Simulation summary

| Crystal | System | Functional | Remark | E − E(AbbA BcA) [meV per unit cell] |
|---|---|---|---|---|
| parallel bilayer of SnS2 on GaS midway between AbbA BcA and AbbA CaB stacking | site letters run upward, cations lowercase and anions uppercase, layers constrained to equal in-plane lattice constants | rev-vdW-DF2 in Quantum ESPRESSO on VASP's geometries | not checked against measurements; sensitive to the choice of valence shells | 15.41 |